DFT results

Within HSE06-D3//r2SCAN+rVV10, Zn(acac)2 adsorbed on α-cristobalite SiO2(101) with 4.9 single silanols per nm² (coverage 0.61 per nm², intact) (remark: the same calculation in r2SCAN+rVV10 missed its lab check) is found to have an adsorption energy, negative when adsorption is favourable of -1.40 eV. Pt(MeCp)Me3 adsorbed on bare Rh(111) (coverage 1.01 per nm², intact) was studied in rev-vdW-DF2 (remark: the same calculation in r2SCAN+rVV10 missed its lab check; partly dissociated, with a bond stretched by over 18%), where its adsorption energy, negative when adsorption is favourable equals -2.26 eV. adsorption structure of InCl3 on bare, non-hydroxylated β-Ga2O3(010) (coverage 0.73 per nm², intact) was studied in RPBE-D3//r2SCAN+rVV10 (remark: not checked against measurements; partly dissociated, with a bond stretched by over 18%; counts from the monomer, though the vapour can be largely dimers; the surface is metastable, as it has a lower form; a bond of the surface opens), where its adsorption energy, negative when adsorption is favourable equals -2.93 eV. Within RPBE//rev-vdW-DF2, CHCNH2 adsorbed on Co(0001) (remark: the same calculation in rev-vdW-DF2 missed its lab check) is found to have a surface binding energy of the adsorbate, Eb (negative if bound) of -2.11 eV and an energy of formation from CH4(g), NH3(g) and H2(g) of 3.15 eV.